First-principles data

With DD-RSH-CAM, we obtain for interstitial Ru in MgZnO2 (space group Pmc21) (an ordered alloy) a distance from the Ru atom to its nearest neighbour, O (charge +5) of 1.85 Å, a distance from the Ru atom to its nearest neighbour, O (charge +4) of 1.88 Å, a distance from the Ru atom to its nearest neighbour, O (charge +3) of 2.01 Å, a distance from the Ru atom to its nearest neighbour, O (charge +2) of 2.14 Å, a distance from the Ru atom to its nearest neighbour, O (charge +1) of 1.91 Å and a distance from the Ru atom to its nearest neighbour, O (charge 0) of 1.90 Å.